{"formula": "Pt-Ni-Cu-Al compound PtNiCu₂Al₆", "sg": "Cm, no. 8", "xc": "r2SCAN meta-GGA", "minimum atomic pair distance r_min [angstrom]": 2.408}
{"formula": "In₂B₂₅P₂₇", "sg": "I4̄m2, no. 119", "case": "middle dopant–dopant configuration", "xc": "HSE06 hybrid DFT", "theoretical widest DOS gap near the Fermi level E_F [eV]": 1.581, "theoretical electronic gap between occupied and empty levels [eV]": 1.581, "energy change ΔE on forming the pair from isolated defects [eV]": -0.819}